Calculated properties

Cu1 S2 Y1 (space group #19) by r2SCAN+SOC (remark: The undoped crystal's own electrons and holes change the coefficient by 10 μV/K or more up to 10¹⁸ per cm³ at 900 K, and the second set's often at heavier doping and lower temperature too. Those values hang on the gap, and on giving electrons and holes the same relaxation time. r2SCAN usually makes a gap too narrow. HSE06 gives these bands a gap of 2.10 eV) -> undoped conductivity over relaxation time (600 K) 1.4e-05 ×10¹⁸ per Ω m s
O1 Sb2 Sr2 Zn2 (space group #194) by r2SCAN+SOC (remark: The undoped crystal's own electrons and holes change the coefficient by 10 μV/K or more up to 10¹⁸ per cm³ at 900 K, and the second set's often at heavier doping and lower temperature too. Those values hang on the gap, and on giving electrons and holes the same relaxation time. r2SCAN usually makes a gap too narrow. HSE06 gives these bands a gap of 0.94 eV) -> undoped conductivity over relaxation time (c, 600 K) 0.0014 ×10¹⁸ per Ω m s
21H-silicon carbide by r2SCAN+SOC -> undoped conductivity over relaxation time (900 K) 3.5e-05 ×10¹⁸ per Ω m s
PtGeSe3 (space group C2/m) by HSE06+SOC -> undoped conductivity over relaxation time (600 K) 8.4e-06 ×10¹⁸ per Ω m s
Ba1 Hg1 S2 (space group #26) by HSE06+SOC -> undoped conductivity over relaxation time (900 K) 3.1e-05 ×10¹⁸ per Ω m s
Ag1 Ba1 Bi1 Te3 (space group #11) by r2SCAN+SOC (remark: The undoped crystal's own electrons and holes change the coefficient by 10 μV/K or more up to 10¹⁸ per cm³ at 300 K, up to 10¹⁹ at 600 K and up to 10²⁰ at 900 K, and the second set's often at heavier doping and lower temperature too. Those values, of which some even have their sign reversed, hang on the gap, and on giving electrons and holes the same relaxation time. r2SCAN usually makes a gap too narrow. HSE06 gives these bands a gap of 0.54 eV) -> undoped conductivity over relaxation time (third, 900 K) 0.056 ×10¹⁸ per Ω m s
Bi1 In1 S3 (space group #62) by HSE06+SOC -> undoped conductivity over relaxation time (900 K) 0.00012 ×10¹⁸ per Ω m s
As2 Se2 Te1 (space group #12) by r2SCAN+SOC (remark: The undoped crystal's own electrons and holes change the coefficient by 10 μV/K or more up to 10¹⁸ per cm³ at 600 K and up to 10¹⁹ at 900 K, and the second set's often at heavier doping and lower temperature too. Those values, of which some even have their sign reversed, hang on the gap, and on giving electrons and holes the same relaxation time. r2SCAN usually makes a gap too narrow. HSE06 gives these bands a gap of 0.91 eV) -> undoped conductivity over relaxation time (300 K) 7.1e-06 ×10¹⁸ per Ω m s
Lu1 Te2 Tl1 (space group #166) by r2SCAN+SOC (remark: The undoped crystal's own electrons and holes change the coefficient by 10 μV/K or more up to 10¹⁸ per cm³ at 900 K, and the second set's often at heavier doping and lower temperature too. Those values hang on the gap, and on giving electrons and holes the same relaxation time. r2SCAN usually makes a gap too narrow. HSE06 gives these bands a gap of 0.79 eV) -> undoped conductivity over relaxation time (a, 300 K) 1.6e-05 ×10¹⁸ per Ω m s, undoped conductivity over relaxation time (c, 300 K) 1.7e-05 ×10¹⁸ per Ω m s
Bi4SnTe7 (space group P-3m1) by r2SCAN+SOC (remark: The undoped crystal's own electrons and holes change the coefficient by 10 μV/K or more up to 10¹⁹ per cm³ at 300 K, up to 10²⁰ at 600 K and up to 10²⁰ at 900 K, and the second set's often at heavier doping and lower temperature too. Those values, of which some even have their sign reversed, hang on the gap, and on giving electrons and holes the same relaxation time. r2SCAN usually makes a gap too narrow. HSE06 gives these bands a gap of 0.06 eV) -> undoped conductivity over relaxation time (c, 300 K) 0.59 ×10¹⁸ per Ω m s, undoped conductivity over relaxation time (c, 600 K) 1.4 ×10¹⁸ per Ω m s, undoped conductivity over relaxation time (c, 900 K) 2.3 ×10¹⁸ per Ω m s
Cu1 S7 Si1 Y3 (space group #173) by r2SCAN+SOC -> undoped conductivity over relaxation time (900 K) 2.3e-05 ×10¹⁸ per Ω m s
Bi2Ge3S6 (space group C2/m) by r2SCAN+SOC (remark: The undoped crystal's own electrons and holes change the coefficient by 10 μV/K or more up to 10¹⁸ per cm³ at 300 K, up to 10¹⁹ at 600 K and up to 10²⁰ at 900 K, and the second set's often at heavier doping and lower temperature too. Those values, of which some even have their sign reversed, hang on the gap, and on giving electrons and holes the same relaxation time. r2SCAN usually makes a gap too narrow. HSE06 gives these bands a gap of 0.38 eV) -> undoped conductivity over relaxation time (third, 300 K) 0.028 ×10¹⁸ per Ω m s, undoped conductivity over relaxation time (third, 600 K) 0.35 ×10¹⁸ per Ω m s, undoped conductivity over relaxation time (third, 900 K) 1.1 ×10¹⁸ per Ω m s